We ran HSE06 on r2SCAN geometries on interstitial Li atom at an intrinsic stacking fault (ISF) on (111) in ZnSe (F4̄3m, cubic) (in the q = +1 charge state) (remark: not checked against measurements) and found that its minimum segregation energy over sites in the planar fault, for the side of the polar fault on which the defect has the lower energy, negative if bound to the fault is 0.022 eV and its minimum segregation energy over sites near the planar fault, for the side of the polar fault on which the defect has the lower energy, negative if bound to the fault is 0.007 eV. When the reaction SiCl2(g) + Cl* → SiCl3* (insertion in a surface bond) at a surface Ge atom on chlorine-covered germanium (111) surface (1.25 nm² simulation cell) is calculated with HSE06-D3(BJ)//r2SCAN+rVV10 with a CCSD(T) cluster correction (remark: not checked against measurements), the Ea (relative to the adsorbed state) is 0.63 eV, the apparent activation energy (TS relative to the separated reactants) is 0.30 eV, the activation energy of the reverse reaction is 1.89 eV and the energetic span δE, max(Ej − Ei) with state j after state i is 0.63 eV. When CH₃NCH₂* → CH₃NCH* + H* on the N-terminated ε-TaN(101̄1) surface is calculated with harmonic transition-state theory on r2SCAN+rVV10//rev-vdW-DF2 (remark: the same calculation in rev-vdW-DF2 missed its lab check on barriers), the 200 °C forward rate constant, log10(k/s⁻¹) is 8.3, the 300 °C forward rate constant, log10(k/s⁻¹) is 9.1, the 400 °C forward rate constant, log10(k/s⁻¹) is 9.7, the log10 of the reverse rate constant in s⁻¹ at 300 °C, per site at unit coverages is 1.6 and the log10 of the reaction probability per gas-surface collision at 300 °C is 0.0. When an O atom (bonded to 1 In and 3 Zn; 2.61 Å from the defect) at an O vacancy (charge 0; the missing O was bonded to 1 In, 1 Ga and 2 Zn; nearest metals Ga at 1.6 Å, In at 1.7 Å, Zn at 2.4 Å, Zn at 2.5 Å and Zn at 3.5 Å) in amorphous In-Ga-Zn-O (In:Ga:Zn = 4:1:1) is calculated with r2SCAN meta-GGA (remark: not checked against measurements; a learned potential made the glass; with the core hole its sign may differ), the initial-state chemical shift of the O 1s binding energy from its mean in the defect-free film is 0.74 eV and the ΔEB(O 1s, initial state) with respect to the same site in the defect-free cell is 0.30 eV. When the transition state of the gas-phase addition RuOF4 + H2O → Ru(OH)2F4 (singlet path) is calculated with ωB97X-D3(BJ) (remark: spin-contaminated), the length of the breaking H–O bond is 1.34 Å, the H-O Mayer bond order (breaking bond) is 0.33, the bond-forming Ru···O distance is 2.00 Å, the Mayer bond order (MBO) of the Ru–O bond being formed is 0.81, the bond-forming H···O distance is 1.14 Å and the Mayer bond order (MBO) of the H–O bond being formed is 0.58. We ran rev-vdW-DF2 on the elementary step *AlBr → *Al + *Br on Mo(321) (remark: this method puts whole depositions too far uphill) and found that its reaction energy with each species adsorbed separately is -0.43 eV. When an unsupported (011) nanosheet comprising 8 cationic layers of orthorhombic Pca21-Hf₀.₅Zr₀.₅O₂ (polar axis c, Hf and Zr in alternate planes, with 1 × (O²⁻ added on the positive face and O²⁻ taken off on the negative face) per 37 Å² cell) is calculated with r2SCAN on r2SCAN+rVV10 geometries (remark: not checked against measurements; includes the effect of the field from its faces' net charge; it may have no barrier to the lower form; rough, as the bare film leaves this phase; only metastable), the ΔE per added surface charge pair vs. the bare slab (ΔE < 0 is favorable) is 1.831 eV. We ran rev-vdW-DF2 on Se on S's site in free-standing monolayer WSSe (Janus 2H) (remark: not checked against measurements) and found that its charge-neutral formation energy, solid Se and α-S references is 0.44 eV.